DFT results

r²SCAN+rVV10 shifted to the HSE06 gap predicts that triclinic C$_{32}$H$_{24}$N$_{2}$O$_{14}$Rh$_{2}$ (P$\bar{1}$, triclinic) has a calculated E$_{onset}$ − E$_{g}$ of 0.19 eV, a lowest photon energy with direct absorption coefficient α$_{dir}$ ≥ 10 μm⁻¹ of 3.14 eV, a coefficient of direct absorption for 589 nm light of 0.21 per μm and an ideal solar cell efficiency η (thickness L = 0.5 μm, direct absorption) of 6.5 %.
r²SCAN predicts that SrPb3F8 (I4/mmm) has an E_above_hull of 0.0 meV atom⁻¹, a cohesive energy per atom of 4.42 eV atom⁻¹, a mass per unit volume of 7.00 g cm⁻³ and an E$_{form}$ (SOC) of -2.882 eV atom⁻¹.
r²SCAN shifted to the HSE06 gap gives monoclinic Al1 O12 P2 S1 Ta1 (Cc, monoclinic) a lowest photon energy with direct absorption coefficient α$_{dir}$ ≥ 1 μm⁻¹ of 5.33 eV, a calculated E$_{onset}$ − E$_{g}$ of 0.16 eV, a lowest photon energy with direct absorption coefficient α$_{dir}$ ≥ 10 μm⁻¹ of 5.57 eV, a coefficient of direct absorption for 589 nm light of 0.00 per μm and an ideal solar cell efficiency η (thickness L = 0.5 μm, direct absorption) of 0.0 %.
HSE06 gives orthorhombic Al1 O4 Ti1 Tl1 (Imm2, orthorhombic) a calculated smallest direct band-gap energy E$_{g}$,dir of 4.59 eV, a calculated electronic band gap E$_{g}$ with SOC included of 4.37 eV and a calculated direct band gap with SOC of 4.41 eV.
r²SCAN predicts that tetragonal Mo1 Ru1 V4 (P4/mmm, tetragonal) has a volume-specific absorption cross-section σ$_{abs}$/V of a small sphere in H₂O (400–700 nm) of 8.4 μm²/μm³ and a volume-specific absorption cross-section σ$_{abs}$/V of a small sphere in H₂O (700–1350 nm) of 3.7 μm²/μm³.
r²SCAN+rVV10 predicts that C5H9NO4 (Ibam) has a calculated band-gap energy of 4.22 eV.
r²SCAN predicts that Ru has a volume-specific absorption cross-section σ$_{abs}$/V of a small sphere in H₂O (400–700 nm) of 5.2 μm²/μm³ and a volume-specific absorption cross-section σ$_{abs}$/V of a small sphere in H₂O (700–1350 nm) of 3.0 μm²/μm³.
r²SCAN+rVV10 predicts that monoclinic Ba3 Bi6 Ca1 Se13 (P2$_{1}$/m, monoclinic) has a shortest Bi–Se distance of 2.71 Å, a shortest Ca–Se distance of 2.95 Å and a shortest Ba–Se distance of 3.27 Å.
r²SCAN predicts that recoil-free γ-ray resonance absorption by tin-119 in tetragonal ordered RuSn$_{0.5}$Si$_{0.5}$ (P4/mmm, tetragonal) has an isomer shift (IS) at the Sn site relative to CaSnO$_{3}$ or SnO$_{2}$ of 1.46 mm/s, an electric quadrupole splitting at the tin nucleus of 0.45 mm/s, a V$_{zz}$ at the Sn nucleus of -5.37 ×10²¹ V/m² and a Sn quadrupolar asymmetry parameter η$_{Q}$ of 0.00.
r²SCAN predicts that recoil-free γ-ray resonance absorption by europium-151 in filled skutterudite EuRu$_{4}$P$_{12}$ has a chemical isomer shift of europium with respect to EuF$_{3}$ of -8.6 mm/s and a quadrupolar coupling constant at the Eu nucleus of 0.00 mm/s.
r²SCAN predicts that monoclinic O3 Rb1 Ru1 Sr1 (C2/m, monoclinic) has an electron DOS effective mass of 5.7 m₀, an effective density of states in the conduction band at 300 K of 3.4e+20 cm⁻³, a gap to the next-higher conduction band in the same spin channel of 0.01 eV, a hole mass of 1.2 m₀, a m*$_{DOS}$,h of 4.8 m₀ and an effective density of states in the valence band at 300 K of 2.6e+20 cm⁻³.
r²SCAN predicts that SrPtN (P42/mmc) has a lightness (L*) of 66, an a* value of 11, a yellowness (b*) of 17 and a CIELAB chroma C* of 20.